Computed values

Calculations on the complex formed by a substitutional Ca impurity at the Al site and a substitutional Ga impurity at the Al site (Ca(Al)–Ga(Al)) in wurtzite AlN (P63mc, No. 186) (charge +1, spin 1, about C1 symmetry, nucleus: Ga with 4 N at 1.92 to 1.95 Å, part of the defect, 1.95 Å from the atom with the most spin) with DFT-HSE06 yield a ⁶⁹Ga nuclear quadrupole coupling eQV_zz/h of 21.8 MHz, an EFG asymmetry parameter η of 0.26, a Voronoi spin population of the atom of -0.007 electrons, a site-projected net spin of s character (PAW sphere) of -0.005 electrons, a l = 1 component of the spin population in the atom's PAW sphere of -0.010 electrons and an atomic d spin population ρd (PAW sphere) of 0.009 electrons. With r2SCAN with HSE06 band edges, we obtain for a substitutional Ni impurity at the Al site (Ni(Al)) in MgAl2O4 spinel (Fd-3m, No. 227) (remark: such peaks were too low in GaN; this method missed its lab check on levels) a peak photon energy emitted if electron capture by the 0 charge state is radiative of 2.75 eV. Calculations on the reaction O-H* + InMe2(dmp) → O-InMe(dmp)* + CH4 (first ligand exchange; dmp = 3-dimethylaminopropyl) on α-cristobalite SiO2(101) with a single-silanol surface concentration of 4.9 × 10¹⁴ cm⁻² (A_cell = 1.63 nm²) with HSE06-D3(BJ)//r2SCAN+rVV10 yield a computed E_gap (thin slab, incl. surface states, before reaction) of 7.75 eV, an ε_HOMO of the starting slab relative to the vacuum level of -9.20 eV, an E_LUMO − E_vac of the slab before reaction of -1.44 eV, a computed thin-slab band gap including surface states at the transition state of 5.36 eV, a computed HOMO–LUMO gap of the thin slab after reaction (including surface states, any gaseous by-product removed) of 5.64 eV and a highest occupied orbital energy E_HOMO of the reacted slab (vacuum level at zero, any gaseous product desorbed) of -6.44 eV. With rev-vdW-DF2, we obtain for *HCOOH → *CHOH + *O on CO*-precovered Mo(110), 10.7 CO* nm⁻² (slab cell with a surface area of 1.12 nm²) (remark: not checked against measurements) a reaction energy with each species adsorbed separately of -0.55 eV. With PBEsol ΔSCF on r2SCAN geometries, we obtain for the complex formed by a substitutional Ca impurity at the Hf site and a Li interstitial (Ca(Hf)–Li(i)) in monoclinic HfO2 (P21/c, No. 14) (charge -1, atom: Ca with 7 O at 2.22 to 2.41 Å and 1 Li at 2.33 Å, part of the defect) (remark: such values missed their lab check, which had only other elements) a ΔEB(Ca 2p) relative to Ca_Hf (q = -2) of 0.20 eV. With ωB97M-V/SMD//B3LYP-D4, we obtain for Si(OH)3-OPO(OH)2 + H2O (NH3-assisted) in aqueous solution, Si-O bond cleavage (phosphosilicate glass cluster model) (3 added explicit waters, c(etchant) = 1 mol/L, along the associative path) (remark: this method missed its lab check; the change with temperature is unreliable) a Δ‡G at 80 °C (greatest increase from the reactants or any preceding local minimum) of 51.8 kJ mol⁻¹ and a log10 of the pseudo-first-order Eyring rate constant per bond in s⁻¹ at 80 °C and 1 mol/L etchant of 5.2. With DFT-r2SCAN, we obtain for substitutionally Sn-doped MgZnO2 (Pmc21, 6.25% of Mg sites, 1.3×10²¹ cm⁻³) (ordered alloy, periodically repeated neutral dopants, lattice constants fixed at the undoped r2SCAN values, no SOC) (remark: not checked against measurements) a computed first moment of the lowest in-gap impurity band above the VBM of 0.08 eV, a computed E_min(IB) − E_VBM for the lowest in-gap impurity band of 0.04 eV, a computed top of the lowest impurity band in the band gap, measured from the valence band maximum of 0.12 eV, a percent occupancy of the lowest impurity band in the forbidden gap of 100 %, a PDOS weight on Sn of the lowest in-gap impurity state of 0.0 % and a tin-neighbour weight of the lowest impurity band in the gap of 19 %. Calculations on Mo((CH3)3CN)2(N(CH3)2)2 adsorbed on Si-terminated tetragonal MoSi2(112) precovered with 4.8 CH3 per nm² (slab cell with a surface area of 1.65 nm²) with RPBE//rev-vdW-DF2 (remark: the same calculation in rev-vdW-DF2 missed its lab check on clean surfaces) yield an adsorption energy ΔE_ads (exothermic negative) of 0.37 eV.